DFT results

According to rev-vdW-DF2, WMo₂ (C2/m) (+3.6% shear strain between [010] and [001]) has a density of states within about 0.2 eV of the Fermi energy of 0.567 states/eV per atom.

According to r2SCAN, Cu₃HgC (Pm3̄m) (+2.4% biaxial strain in the (001) plane) has a density of states within about 0.2 eV of the Fermi energy of 0.304 states/eV per atom.

According to PBEsol, FeNi₃ (P4/mmm) has a density of states within about 0.2 eV of the Fermi energy of 1.224 states/eV per atom, a ⟨vF⟩ of 2.677 10⁵ m/s, a DOS spin polarization near EF of -66.73 %, a largest on-site spin moment of 2.543 μ_B, a directionally averaged bare plasma frequency of 6.280 eV and an ab-plane unscreened plasma frequency of 6.644 eV. As measured, FeNi3 (phase not stated) has an ordered moment of 2.97 μB (for Fe, ordered alloy, order about 0.9 assumed, neutron diffraction).

At the vdW-DF-cx level, Fe₂Co₃Ni₃ (P4mm) shows a density of states within about 0.2 eV of the Fermi energy of 0.811 states/eV per atom, a DOS spin polarization near EF of -51.04 % and a largest on-site spin moment of 2.697 μ_B.

According to LDA, KBaTi₂O₆ (P4/mmm) (+2.4% biaxial strain in the (001) plane) has a density of states within about 0.2 eV of the Fermi energy of 0.498 states/eV per atom, an energy difference ΔE with respect to the unstrained lattice of 13.97 meV per atom and an average in-plane normal stress (+ tensile, − compressive) of 7.755 GPa.

According to r2SCAN, 1T-PtSe2 (P-3m1) has a density of states within about 0.2 eV of the Fermi energy of 0.198 states/eV per atom.

At the LDA level, Ru₂Ni (P4/nmm) shows a density of states within about 0.2 eV of the Fermi energy of 1.205 states/eV per atom.

According to SCAN, B2 W₀.₅Mo₀.₅ (Pm3̄m) has a density of states within about 0.2 eV of the Fermi energy of 0.458 states/eV per atom and a relative total energy (Ama2 phase taken as zero) of -118.6 meV per atom.

According to r2SCAN, Pd₅PtGeSi₂ (Amm2) has a density of states within about 0.2 eV of the Fermi energy of 0.190 states/eV per atom.

According to PBEsol, TaSi2 (I4/mmm) has a density of states within about 0.2 eV of the Fermi energy of 0.282 states/eV per atom and a ⟨vF⟩ of 7.567 10⁵ m/s.

According to TPSS, CoNi2Sn6 (P-3m1) has a density of states within about 0.2 eV of the Fermi energy of 0.448 states/eV per atom.

At the LDA+SOC level, PbGe (F4̄3m) shows a density of states within about 0.2 eV of the Fermi energy of 0.176 states/eV per atom and a ⟨vF⟩ of 7.930 10⁵ m/s.

At the r2SCAN level, TaP (P-6m2) (on the lattice of MoP) shows a density of states within about 0.2 eV of the Fermi energy of 0.139 states/eV per atom.

At the PBE level, Sr₂MnCoO₆ (P4/mmm) (+5.4% shear strain between [100] and [001]) shows a density of states within about 0.2 eV of the Fermi energy of 0.607 states/eV per atom, a DOS spin polarization near EF of 2.55 %, a largest on-site spin moment of 2.545 μ_B, an energy difference ΔE with respect to the unstrained lattice of 10.26 meV per atom and a stress in shear of 5.372 GPa.

At the PBE level, monoclinic CoGe (C2/m) (+1.5% shear strain between [010] and [100]) shows a density of states within about 0.2 eV of the Fermi energy of 0.592 states/eV per atom, an energy difference ΔE with respect to the unstrained lattice of 0.911 meV per atom and a stress in shear of 1.434 GPa.

According to PBE, hexagonal WN (P6̄m2) (at 8 GPa) has a density of states within about 0.2 eV of the Fermi energy of 0.500 states/eV per atom and a ⟨vF⟩ of 7.239 10⁵ m/s.

At the PBE level, TaHfCN (R3m) (on the lattice of TaNbCN) shows a density of states within about 0.2 eV of the Fermi energy of 0.281 states/eV per atom and a ⟨vF⟩ of 8.045 10⁵ m/s.

At the PBEsol level, Au2AgIn (Pmm2) (+3.6% shear strain between [001] and [100]) shows a density of states within about 0.2 eV of the Fermi energy of 0.260 states/eV per atom, a ⟨vF⟩ of 11.41 10⁵ m/s, an energy difference ΔE with respect to the unstrained lattice of 2.656 meV per atom and a stress in shear of 1.477 GPa.

According to AM05, Bi₂CSe (Cm) (on the lattice of Bi2CTe) has a density of states within about 0.2 eV of the Fermi energy of 0.158 states/eV per atom and a ⟨vF⟩ of 3.625 10⁵ m/s.

According to SCAN, ZrMoCN (R3m) has a density of states within about 0.2 eV of the Fermi energy of 0.368 states/eV per atom and a ⟨vF⟩ of 5.033 10⁵ m/s.

At the PW91 level, GaAlNAs (P3m1) shows a density of states within about 0.2 eV of the Fermi energy of 0.101 states/eV per atom.

At the PBE level, ZrNbSi₂ (Pmc2₁) shows a density of states within about 0.2 eV of the Fermi energy of 0.480 states/eV per atom.

According to PBEsol, RuRh₃Co₂ (C2/m) (-1.2% biaxial strain in the (001) plane) has a density of states within about 0.2 eV of the Fermi energy of 1.453 states/eV per atom, a DOS spin polarization near EF of 5.66 %, a largest on-site spin moment of 0.991 μ_B and an average in-plane normal stress (+ tensile, − compressive) of -7.766 GPa.

At the PBE level, Rb₂PdAgF₆ (I4/mmm) (-2% uniaxial strain along [001]) shows a density of states within about 0.2 eV of the Fermi energy of 0.382 states/eV per atom.

At the PBEsol level, an isolated sheet of CuO (+1.2% uniaxial strain in its plane, at right angles to a shortest lattice vector) shows a density of states within about 0.2 eV of the Fermi energy of 0.440 states/eV per atom and a uniaxial stress (tension positive) of 0.863 N/m.

According to WC, Pd₂Au (P6₃/mmc) (at 6 GPa) has a density of states within about 0.2 eV of the Fermi energy of 1.296 states/eV per atom.

At the PBE+D3(BJ) level, Ag₂I₃ (R3̄c) (at 8 GPa) shows a density of states within about 0.2 eV of the Fermi energy of 0.804 states/eV per atom.

At the PBEsol level, ordered Hf₀.₂₅Zr₀.₅Ti₀.₂₅N (C2/m) shows a density of states within about 0.2 eV of the Fermi energy of 0.361 states/eV per atom.

At the PBE level, MgHfNb₂ (Pmm2) (at 8 GPa) shows a density of states within about 0.2 eV of the Fermi energy of 1.021 states/eV per atom.

According to LDA, HfZrNbSe₆ (P3m1) has a density of states within about 0.2 eV of the Fermi energy of 0.359 states/eV per atom.

At the PBE level, TiSiC₂ (R3m) (remark: doubtful) shows a density of states within about 0.2 eV of the Fermi energy of 0.307 states/eV per atom.

According to PBE, cubic perovskite BaBiO₃ has a density of states within about 0.2 eV of the Fermi energy of 0.170 states/eV per atom.